{"compound": "rhombohedral MoTi3B4", "space_group": "No. 166", "method": "SCAN", "remark": "doubtful: it includes the strain energy of another functional's geometry", "E_form [eV atom⁻¹]": -0.44}
{"compound": "MgMnCoPt", "space_group": "P-42m", "system": "+2% biaxial strain in the (100) plane", "method": "PBEsol", "average volume per atom [Å3/atom]": 13.5}